crystal & symmetry & system & method & result \\
\hline
Cr3Fe & Cmcm & -2.4% biaxial strain in the (001) plane, other dimensions held & PBEsol+DMFT & largest lasting moment of a d shell in the paramagnet 1.051 μB; largest instantaneous moment of a d shell 1.996 μB; mass enhancement of the quasiparticles 2.034 \\
Sc$_{3}$S$_{4}$ & I$\bar{4}$3d & - & HISS & theoretical band gap 0.00 eV \\